Simulation summary

compound; symmetry; system; theory; remark; result
clean Mo(110); -; "reaction [C2H5O]* + Mo(CO)6 → [C2H5O]Mo(CO)5* + CO at a full inhibitor layer of ethanol (bound by EtOH → C2H5O* + ½ H2; 5.9 per nm²), less one molecule per cell,, slab cell with a surface area of 1.54 nm²"; rev-vdW-DF2//r2SCAN+rVV10; "not checked against measurements; a structure isn't fully relaxed; from a constrained structure, not a true saddle; other bonds change too; the reference layer relaxed to a lower form; the true top may be higher"; "E_TS relative to the separated reactants 1.13 eV; activation energy from the adsorbed state 4.09 eV"
OH-covered Cu2O(100) (5.6 bridging OH per nm²), a model for native Cu oxide; -; "reaction O-[C6H11]* + HfCl4 → O-HfCl3* + [C6H11]Cl at a full inhibitor layer of 3-hexyne (bound by hexyne + H* → C6H11*; 2.8 per nm²), less one molecule per cell,, 1.43 nm² supercell, gas pressure 10 Pa"; transition-state theory on rev-vdW-DF2//r2SCAN+rVV10; "not checked against measurements; a higher saddle may lie on the way; a surface atom is drawn up, over an unknown barrier; an unconfirmed saddle; other bonds change too; with estimated vibrations"; log10 of the surface reaction rate constant relative to the adsorbed state, k in s⁻¹, T = 250 °C -18.5
methylated amorphous SiO2 (a model of SiOCH), with 2.8 Si-CH3 and 1.4 OH per nm²; -; "reaction O-H* + Ru(EtCp)(dmpd) → O-Ru(EtCp)* + Hdmpd (Ru(EtCp)(dmpd) = (2,4-dimethylpentadienyl)(ethylcyclopentadienyl)ruthenium) at a full inhibitor layer of bis(dimethylamino)dimethylsilane (bound by SiMe2(NMe2)2 + H* → SiC4H12N* + C2H7N; 0.7 per nm²), 1.45 nm² cell"; HSE06-D3(BJ)//r2SCAN+rVV10; "not checked against measurements; one patch of a glass that a learned potential made; the slab may have a lower form; the top may be a constrained point on the way into the layer"; "E_TS relative to the separated reactants 1.17 eV; inhibitor-induced shift in transition-state energy (inhibited minus uninhibited surface, each at its best site) 0.83 eV"
OH* → H* + O* on Al-terminated RuAl(100); -; -; rev-vdW-DF2; this method missed its lab check; E_TS − E_IS, with the adsorbed reactant as initial state 0.96 eV
AlNi8Lu3; P6_3/mmc; after r2SCAN structural relaxation; r2SCAN; -; "ρ₀λ product along a (constant mean free path approximation) 24.5 ×10⁻¹⁶ Ω m²; c-axis ρ₀λ figure of merit in the constant-mean-free-path approximation 12.7 ×10⁻¹⁶ Ω m²; resistivity times electron mean free path (same λ for all states, from the directional mean of the conductivity) 18.7 ×10⁻¹⁶ Ω m²"
hydrogenated amorphous silicon carbonitride (SiCN:H) with 39% H (modelled as Si36N22C28H54); -; reaction Si-H + NH3 → Si-NH2 + H2 of one molecule with one Si-H bond, at one 1.5 Å bond picked for a low transition state, with the attacked Si bonded to 2 H, 1 N and 1 C, and the leaving H to 1 Si; transition-state theory on r2SCAN+rVV10; "not checked against measurements; the glass is a bond-switching model; the highest of 2 saddles; no tunnelling or back reaction"; log10 of the pre-exponential factor in s⁻¹ at 900 °C, including the zero-point contribution 10.3
loss of one O atom from adsorbed CH3O to the surface, forming CH3* and O*, on Si-terminated NbSi2(10-12); -; -; r2SCAN+rVV10//rev-vdW-DF2; "the same calculation in rev-vdW-DF2 missed its lab check; a structure isn't fully relaxed; the surface itself rearranges"; E_TS − E_IS, with the adsorbed reactant as initial state 1.46 eV
atomic H adsorbed on the clean NiAl(110) surface; -; at an adsorbate coverage of 1.08 per square nanometre; vdW-DF2; -; d_min(H_ads-Ni_surf) 1.74 Å
wurtzite Al0.67Sc0.33N in which Ca replaces 4.17% of the cations and O replaces 4.17% of the anions; -; zero stress, one Al30Sc16Ca2N46O2 SQS supercell, coherent switching path through the planar layered-hexagonal structure; LDA; not checked against measurements; "energy barrier for polarization reversal 54.7 meV per formula unit; energy of the switched state relative to the initial state, with the dopant sites unchanged 6.2 meV per formula unit; half of the polarisation reversal 2P_s along the c-axis 97.9 μC cm⁻²"
amorphous multicomponent oxide with In, Ga and Zn cations in a mole ratio of 4:2:3; -; "O atom (bonded to 1 In and 3 Zn; 3.87 Å from the defect) at an O vacancy holding one H (charge +1; as H on metal; the missing O was bonded to 1 In, 1 Ga and 1 Zn; nearest metals Ga at 1.8 Å, In at 2.1 Å, Zn at 2.4 Å, In at 3.2 Å and Zn at 3.3 Å)"; LAK on r2SCAN geometries; "such values missed their lab check; a learned potential made the glass; the sign means little, as η is near 1"; ¹⁷O quadrupole coupling C_Q (eQV_zz/h) 1.64 MHz
gaseous CH2=C=O; -; name: ketene; PBE0-D3(BJ)//ωB97X-D3(BJ); "this method's mean absolute error is over its lab check's limit; the ion is at best metastable"; EA (adiabatic) -0.23 eV
Cu–Ge pair (neutral atoms, isolated); -; lowest state found, referenced to the free atoms; scalar-relativistic CCSD(T); not checked against measurements; "potential energy of interaction with the atoms 0.25 Å apart 9549.7 eV; potential energy of interaction with the atoms 0.45 Å apart 1984.5 eV; potential energy of interaction with the atoms 0.5 Å apart 1440.2 eV; potential energy of interaction with the atoms 0.6 Å apart 805.9 eV; potential energy of interaction with the atoms 0.7 Å apart 466.5 eV; potential energy of interaction with the atoms 0.8 Å apart 277.7 eV"
reaction of HCl with GaCl2(H2O)–SbH2 (model compound for GaSb) that cleaves the Ga–Sb linkage in aqueous solution; -; route starting with metal binding of the new group, in 1 M pre-associated etchant with 3 extra explicit solvent waters; r2SCAN-D4/SMD//B3LYP-D4; "this method missed its lab check; includes the metal's uptake of water; the metal may hold too few waters"; Gibbs free energy of the product complex relative to the separated reactants at 25 °C -11.0 kJ mol⁻¹
zinc substituted for one aluminum atom 5.5 Å beneath the aluminum-terminated (110) surface of gamma TiAl; -; (hkl) based on the 4-atom cell; rev-vdW-DF2; -; "Δz of Zn from the topmost clean-surface atoms (positive outward) -5.55 Å; Zn off-centering distance 0.01 Å; Zn–Al NN distance 2.79 Å; Zn–Ti NN distance 2.83 Å; Zn Bader charge -1.02 e; maximum displacement of the host atoms 0.02 Å"
decomposition of adsorbed Al(acac)(CH3)2 to adsorbed Al(CH3)2 and an adsorbed acetylacetonate ligand on the Al/Rh-terminated (110) surface of RhAl; -; acac: acetylacetonate; rev-vdW-DF2; this method puts whole depositions too far uphill; energy of reaction with all species adsorbed separately 0.73 eV
OH-terminated monoclinic HfO2(001) (7.6 bridging OH nm⁻²); -; band of the antisymmetric deformation of CH3 bonded to Si (6 modes per cell) at the reacting site after the step O-H* + SiMe3(NMe2) → O-SiMe3* + HNMe2, A_cell = 1.1 nm²; PBEsol; "not checked against measurements; the product may have lower forms; rough, from few k-points"; IR band intensity per simulation cell (sum over both field directions parallel to the surface) 6.7 km/mol
a free-standing (011) film of 8 cation layers cut from polar orthorhombic (Pca21) ZrO2; -; polar axis c, with 1 × (Cl⁻ added on the positive face and H⁺ added on the negative face) per 38 Å² cell; r2SCAN+rVV10; not checked against measurements; "average bond length in cation layer 7 from the positive polar surface 2.154 Å; average bond length in cation layer 8 from the positive polar surface 2.095 Å"
OH-terminated amorphous Al2O3 (7.2 OH nm⁻²); -; reaction ZnEt2 → ZnEt* + Et* (ZnEt2 = diethylzinc), 1.11 nm² supercell, gas pressure 10 Pa; transition-state theory on r2SCAN+rVV10; "this method missed its lab check on sticking probabilities; a higher saddle may lie on the way; a lower path may exist; one patch of a glass that a learned potential made; other bonds change too; the product can fall back, so it assumes a further step that takes 1 s; the product is barely a minimum; the slab has a lower form; with estimated vibrations"; "log10 of the site-normalized net reaction rate in s⁻¹ at 150 °C, with competing channels neglected -15.3; log10 of the site-normalized net reaction rate in s⁻¹ at 250 °C, with competing channels neglected -15.1; log10 of the site-normalized net reaction rate in s⁻¹ at 350 °C, with competing channels neglected -14.9; log10 of the site-normalized net reaction rate in s⁻¹ at 450 °C, with competing channels neglected -14.8"
NaCl; Fm-3m; (110) surface, 15.8 Å slab, relaxed in the 1×1 cell, cut between atomic planes 1.98 Å apart, with Na and Cl outermost on both sides, for the Cl atom 1.99 Å below the outermost atom; r2SCAN; -; "outward displacement from the ideal bulk position -0.02 Å; in-plane shift Δr_∥ from the bulk lattice site 0.00 Å; net Bader charge -0.88 e; shortest Cl-Na interatomic distance 2.69 Å"
Cl-terminated Si0.5Ge0.5(100)-(2×1) with one Cl per dimer atom; -; etch step (*Ge)2(*GeCl)SiCl → the surface without it + SiCl2(g) (SiCl2 leaving, with its neighbour's Cl), at the Si that starts bonded to Cl at 2.04, Ge at 2.38, Ge at 2.39 and Ge at 2.46 Å, whose 2.39 Å bond breaks, whose 2.38 Å bond breaks, whose 2.46 Å bond breaks, 1.22 nm² cell; HSE06-D3(BJ)//r2SCAN+rVV10; "r2SCAN+rVV10 missed its lab check on barriers; for the first to leave a perfect terrace; one random arrangement of the alloy"; "kinetic barrier 3.76 eV; reverse barrier height measured from the adsorbed product state 0.24 eV; overall energy barrier (largest increase from any state to a subsequent one, including desorption) 4.43 eV"
N penetration into Cu(111); -; 2.0 N nm⁻², initial state: lowest-energy site ≤ 2.15 Å deep, final state: lowest-energy site 2.15–4.3 Å deep; RPBE on rescaled rev-vdW-DF2 geometries; -; E_a (overall, without ZPE) 1.55 eV
originally bare (10-10) face of wurtzite-type ZnO after uptake of 1.5 HCl molecules per square nanometer; -; reaction HCl(g) → HCl(surface, split or whole), A = 1.34 nm² per surface cell; RPA@PBEsol//r2SCAN+rVV10; not checked against measurements; average reaction energy from zero to this coverage -2.19 eV
an isolated pair of neutral He and Cd atoms; -; lowest electronic state found, spin-unrestricted; scalar-relativistic Hartree-Fock; unlike r2SCAN's; "number of excess majority-spin electrons at a distance of 0.35 Å 2; number of excess majority-spin electrons at a distance of 0.4 Å 2; number of excess majority-spin electrons at a distance of 0.45 Å 2; number of excess majority-spin electrons at a distance of 0.5 Å 2; number of excess majority-spin electrons at a distance of 0.6 Å 2; number of excess majority-spin electrons at a distance of 0.7 Å 2"
HfO2 with the monoclinic P21/c structure, B acceptors on 12.5% of the cation sublattice, O-site vacancies (3.12%) providing charge compensation; -; zero pressure, one Hf28B4O62 SQS; HSE06 on r2SCAN+rVV10 geometries; not checked against measurements; theoretical band-gap energy (counting any defect levels) 5.6 eV